[HSE] K3(O2)Br (P4/mmm): calculated minimum vertical gap between the valence and conduction bands = 3.44 eV